Computed values

methyl-functionalized amorphous SiO₂ (model of SiOCH) with 2.8 Si-CH₃/nm² and 1.4 OH/nm², reaction O-H* + BCl3 → O-BCl2* + HCl, 1.45 nm² surface unit cell / rev-vdW-DF2//r2SCAN+rVV10 (remark: r2SCAN+rVV10 missed its lab check on barriers; one patch of a glass that a learned potential made; the slab may have a lower form) / Ea from the adsorbed state: 0.51 eV / ΔE‡ relative to the separated reactants: 0.19 eV
OH- and H-passivated Si(100)-(2×1) with one of each on every dimer and the OH groups lined up on a single side of the row, reaction OH* + BuSH → SBu* + H2O (BuSH = butanethiol), 1.18 nm² surface unit cell / HSE06-D3(BJ)//r2SCAN+rVV10 (remark: r2SCAN+rVV10 missed its lab check on barriers) / Ea from the adsorbed state: 1.04 eV / ΔE‡ relative to the separated reactants: 0.33 eV